First-principles data

[r2SCAN+rVV10] orthorhombic BeHCl in Cmc21: hole effective mass along b = 1.8 m_0, c-axis hole mass mh,c = 1.9 m_0, a-axis hole effective mass = 2.0 m_0
[r2SCAN meta-GGA] monoclinic Ba2ZnB2S6 in C2/m: average QTAIM atomic volume of Ba = 26.3 Å^3, average QTAIM atomic volume of Zn = 12.6 Å^3, average QTAIM atomic volume of B = 4.5 Å^3, average QTAIM atomic volume of S = 29.0 Å^3
[r2SCAN meta-GGA] monoclinic Ag5Ga2 in C2/c: Fermi-level density of states = 0.26 per eV per atom
[r2SCAN meta-GGA] orthorhombic AuP3 in Pmmn: Au-5d N(EF) per eV per Au atom = 0.093, P-3p N(EF) per eV per P atom = 0.19
[r2SCAN meta-GGA] tetragonal WCoRu2 in P4/mmm: (ρλ)_max (worst transport axis) = 9.38 ×10⁻¹⁶ Ω m²
[r2SCAN+rVV10] monoclinic V2SeS3 in C2/m: shear modulus μ = 20.6 GPa, E-modulus = 52.3 GPa, Poisson ratio = 0.27, theoretical density = 4.06 g/cc, bulk modulus (K) = 32.1 GPa, universal anisotropy index A^U = 5.3
[r2SCAN+rVV10] trigonal CsLiReBr6 in P-31c: 5p-projected electron count per Cs site in the occupied bands = 6.0, DOS-weighted average of E − E_VBM over occupied Cs 5p states = -7.50 eV, 5d-projected electron count per Re site in the occupied bands = 5.1, DOS-weighted average of E − E_VBM over occupied Re 5d states = -2.75 eV, 4p-projected electron count per Br site in the occupied bands = 5.4, DOS-weighted average of E − E_VBM over occupied Br 4p states = -2.15 eV
[r2SCAN meta-GGA] tetragonal Ca2In9Ga in P4/mmm: theoretical density = 6.46 g/cc, bulk modulus (K) = 42.3 GPa